DFT results

| Compound | Space group | Case | Method | Result |
|---|---|---|---|---|
| cubic antiperovskite MgCNi3 | - | - | MACE-MPA-0 (machine-learned potential) | Voigt–Reuss–Hill shear modulus 68.96 GPa; Young's modulus (Voigt–Reuss–Hill average) 181.9 GPa; elastic constant C11 304.8 GPa; elastic constant C12 98.15 GPa; elastic constant C44 52.32 GPa; Poisson's ratio (Voigt–Reuss–Hill average) 0.319 |
| ordered Cd0.2Hg0.8Se | Imm2, #44 | - | SevenNet-l3i5 (machine-learned potential) | Voigt–Reuss–Hill shear modulus 12.67 GPa; Young's modulus (Voigt–Reuss–Hill average) 34.66 GPa; Poisson's ratio (Voigt–Reuss–Hill average) 0.367; polycrystalline P-wave velocity 2.922 km/s; polycrystalline transverse sound velocity 1.338 km/s; θD^el 143.3 K |
| RbH | Fm-3m, #225 | at the lattice parameters of CsH | PBE | Voigt–Reuss–Hill shear modulus 5.74 GPa; Young's modulus (Voigt–Reuss–Hill average) 12.73 GPa; elastic constant C11 10.00 GPa; elastic constant C12 3.15 GPa; elastic constant C44 8.11 GPa |
| FeAsI | Pmn21, #31 | - | PBEsol | Voigt–Reuss–Hill shear modulus 68.22 GPa; Young's modulus (Voigt–Reuss–Hill average) 165.7 GPa; Poisson's ratio (Voigt–Reuss–Hill average) 0.214; polycrystalline P-wave velocity 4.963 km/s; polycrystalline transverse sound velocity 2.993 km/s |